Computed values

* ordered Sn0.25Ge0.125Si0.625 in R3m, P replacing Si (next to 4 Si), substitution level 1/20: LAK density of states N(E) averaged over approximately E_F ± 0.4 eV 0.110 states/eV per atom
* Li2CdPb in Fm-3m, Mg replacing Cd, substitution level 1/8: DFT-PBE (remark: doubtful) density of states N(E) averaged over approximately E_F ± 0.4 eV 0.274 states/eV per atom
* Hf3TaTi4Si8 in Pm, Al substituting for Si (site 8 of 8), 12.5% Al: DFT-PBEsol density of states N(E) averaged over approximately E_F ± 0.4 eV 0.393 states/eV per atom
* TiTaNbO6 in C2/m, neutral Ta vacancy (site 2 of 2), calculated in a cell of 36 atoms: DFT-PBE density of states N(E) averaged over approximately E_F ± 0.4 eV 0.189 states/eV per atom
* Sn3Si5 in P3m1, Mg substituting for Si (site 3 of 5), 1 in 20: r2SCAN+rVV10 density of states N(E) averaged over approximately E_F ± 0.4 eV 0.122 states/eV per atom
* rocksalt columbium carbide, Ta replacing Nb, substitution level 1/16: LAK density of states N(E) averaged over approximately E_F ± 0.4 eV 0.344 states/eV per atom
* Si2CGe in Cm, neutral Ge vacancy (site 2 of 3), 24-atom cell: optB88-vdW density of states N(E) averaged over approximately E_F ± 0.4 eV 0.138 states/eV per atom
* WVC2 in Pmm2, B replacing C (next to 4 V and 2 W), 6.25% B doping: DFT-r2SCAN density of states N(E) averaged over approximately E_F ± 0.4 eV 0.663 states/eV per atom